Computed values

- LaSc₂Al₂ in P4/mbm, (100) face, slab thickness = 17.0 Å: DFT-PBEsol work function Φ 3.91 eV
- MgIrP in Pnma, (100) surface, 6.4 Å film: DFT-r2SCAN mean density of states in a window of roughly ±0.2 eV centred on EF 0.476 states/eV per atom
- BaIrGaO₆ in P312, (112̄0) face, slab thickness = 7.8 Å: DFT-r2SCAN nearest-neighbor distance averaged over all atoms 1.904 angstrom, separation of the film's two opposite outermost atomic planes 8.067 angstrom, closest atom–atom distance 1.687 angstrom
- Ti₆Al₂PN in C2/m: DFT (LDA) average volume per atom 14.5 Å³ per atom
- Mg₄CdTe₅ in Cm: DFT-HSE06 calculated widest band gap in the vicinity of the Fermi level 2.534 eV, calculated gap between the highest occupied and lowest unoccupied levels 2.534 eV
- Mn6N in C2/m, neutral Mn-on-N antisite, 28-atom cell: DFT (LDA) mean density of states in a window of roughly ±0.4 eV centred on EF 1.171 states/eV per atom
- In₅GaP₃As₃ in Pm, neutral vacancy on the In sublattice (V_In) (site 4 of 5), 24-atom supercell, referenced to the pure elements: DFT-HSE06 (remark: doubtful: it includes the strain energy of another functional's geometry) defect formation enthalpy ΔHf 4.94 eV
- Mg₂IrZn₂ in C2/c, (110) face, slab thickness = 8.5 Å: DFT-PBEsol mean density of states in a window of roughly ±0.2 eV centred on EF 0.391 states/eV per atom
- Rh3Al4 in C2/m: BEEF-vdW mean density of states in a window of roughly ±0.4 eV centred on EF 0.440 states/eV per atom
- H₄NF in P4̄3m: HSE06+BSE binding energy of the first direct exciton 1.143 eV, lowest dipole-allowed exciton energy 7.537 eV, index of refraction n at a wavelength of 589 nm accounting for electron-hole attraction 1.595 [measured: H4NF (solid, P63mc): refractive index 1.312 (extrapolated to infinite wavelength)]
- HfPdSi in P2₁/m, (010) face, slab thickness = 5.8 Å: DFT-HSE06 calculated Eg 0.00 eV
- SrS in P63/mmc: DFT-HSE06 a-axis lattice constant 4.160 angstrom, c 7.348 angstrom, calculated density 3.608 g/cm3, nearest-neighbor distance averaged over all atoms 3.024 angstrom, Sr–neighbour distance averaged over the 6 closest atoms 3.024 angstrom [measured: SrS (Fm-3m): density 3.643 g/cm³]
- Al₃As₂Sb in P6₃mc, (101̄0) face, slab thickness = 10.7 Å: r²SCAN+rVV10 electron affinity 3.84 eV
- Ca₃Pd₂Au in Cmmm, (010) face, slab thickness = 22.2 Å: DFT-r2SCAN specific surface energy 0.80 J/m²
- hexagonal ditungsten trinitride, N-site S (S_N) (3-fold site), substituted fraction x = 1/24: vdW-DF-C09 mean density of states in a window of roughly ±0.4 eV centred on EF 0.364 states/eV per atom
- Sr₂Ga₂Ge in C2/m, (001) face, slab thickness = 10.5 Å: DFT-PBEsol specific surface energy 0.70 J/m²
- Mg₂CdN₂ in I4/mmm, (110) face, slab thickness = 8.8 Å: DFT (LDA) ionization potential (IP) 4.48 eV
- InAl2P2Sb in I-4m2, (100) surface, 4.1 Å film: LAK ionization potential (IP) 5.12 eV
- Ag₃Sn in P6₃/mmc, (0001) face, slab thickness = 9.5 Å: DFT-r2SCAN nearest-neighbor distance averaged over all atoms 2.926 angstrom, separation of the film's two opposite outermost atomic planes 7.279 angstrom, closest atom–atom distance 2.911 angstrom
- Nb₅Te₄ in I4/m, Nb-site Re (Re_Nb) (12-fold site), substituted fraction x = 1/25: DFT-r2SCAN a-axis lattice constant 10.36 angstrom, c 3.909 angstrom, ΔV_atom/V_atom 5.141 %
- ZrRh₅Al₄, (101) film, ca. 9 Å thick, in the ordered crystal's own setting, outermost Al sites occupied by Ga: HSEsol work function Φ 3.79 eV
- CrCoP in Pnma: vdW-DF-C09 magnetic moment 0.45 Bohr magnetons per atom
- CaMgAuAl in C2/m, (001) face, slab thickness = 22.7 Å: DFT-r2SCAN nearest-neighbor distance averaged over all atoms 2.733 angstrom, separation of the film's two opposite outermost atomic planes 21.79 angstrom, closest atom–atom distance 2.587 angstrom
- HgZn4SeTe4 in R3m, (11-20) surface, 8.6 Å film: DFT-PBEsol electron affinity 3.80 eV
- aluminum diboride in P6/mmm, Al-site Ag (Ag_Al), substituted fraction x = 1/24: DFT (LDA) (remark: doubtful: it includes the strain energy of another functional's geometry) substitutional energy 2.06 eV
- Hf₂Ga₂Al in Fdd2: BLYP (remark: doubtful: it includes the strain energy of another functional's geometry) formation energy -0.36 eV atom⁻¹
- RbLi2AcSb2 in C2/m: DFT-HSE06 average volume per atom 32.0 Å³ per atom
- CoPt₂Ni in Pmm2: PET-OMat-S (machine-learned potential) (remark: without LO-TO splitting) maximum zone-center phonon frequency (no LO-TO splitting) 216 cm^-1
- CsRbCd₂P₂ in P3̄m1, neutral vacancy on the Rb sublattice (V_Rb), periodic cell with 24 atoms: r²SCAN+D4 calculated widest band gap in the vicinity of the Fermi level 0.816 eV, calculated gap between the highest occupied and lowest unoccupied levels 0.000 eV
- Cd₃Tl₂Sb₃ in P1̄, Sb-site Se (Se_Sb) (next to 3 Cd and 1 Sb), substituted fraction x = 1/12: DFT (LDA) (remark: doubtful: it includes the strain energy of another functional's geometry) substitutional energy -0.28 eV
- Ta₂W₂MoS₁₀ in Cm, sheet, 2-layer slab: rVV10 work function Φ 5.78 eV
- Ag₂TeS₂Se in Cmc2₁, (010) face, slab thickness = 8.4 Å: DFT-PBEsol ionization potential (IP) 5.18 eV